Simulation summary

Formula & Symmetry & System & Functional & Theoretical band gap [eV] \\
\hline
β-Ge3N4 & P63/m & (0001) surface, 4.6 Å film & HSE06@PBE & 1.55 \\
Hf3Se5Te & - & 2D slab & PBE0@PBE & 1.86 \\